First-principles data

formula; symmetry; case; theory; calculated smallest direct gap [eV]
Ba3O7Zr2; I4/mmm; -; HSE03; 4.596
GeHf2O6; C222; +2% (100) biaxial strain, out-of-plane dimension fixed; HSE06 hybrid DFT; 5.836